| crystal | symmetry | system | functional | remark | result |
|---|---|---|---|---|---|
| B1 N1 | F-43m | $\mathrm{v_{B}}$-$\mathrm{H_{i}}$ associate, charge +1, spin 3/2, about C3v symmetry, nucleus: N with 4 B at 1.56 to 1.57 Å, 2.41 Å from the atom with the most spin, mean of 6 alike | r2SCAN on HSE06 geometries | a state with opposed spins is lower; not HSE06's ground state; in a test radical the isotropic part was over 25% off the all-electron value | isotropic ¹⁴N hyperfine coupling a 2.75 MHz; axial ¹⁴N hyperfine coupling b (A∥ = a + 2b) 1.12 MHz |
| wurtzite AlN | P63mc | Si on Al's site next to a vacancy of Al, charge 0, spin 1, about C1 symmetry, nucleus: N with 3 Al at 1.81 to 1.82 Å, 3.4 Å from the atom with the most spin | DD-PBE0 on HSE06 geometries | - | isotropic ¹⁴N hyperfine coupling a 6.40 MHz; axial ¹⁴N hyperfine coupling b (A∥ = a + 2b) 3.69 MHz; quadrupole coupling eQVzz/h of ¹⁴N 0.68 MHz; net spin on the atom (in its Voronoi cell) 0.152 electrons |
| wurtzite GaN | - | $\mathrm{Mg_{Ga}}$-$\mathrm{Zn_{Ga}}$ associate, charge -1, spin 1/2, about C1 symmetry, nucleus: N with 3 Ga at 1.92 to 1.94 Å and 1 Zn at 2.01 Å, 3.15 Å from the atom with the most spin | PBEsol on HSE06 geometries | - | isotropic ¹⁴N hyperfine coupling a 7.38 MHz; axial ¹⁴N hyperfine coupling b (A∥ = a + 2b) 6.05 MHz; quadrupole coupling eQVzz/h of ¹⁴N 0.48 MHz; net spin on the atom (in its Voronoi cell) 0.122 electrons |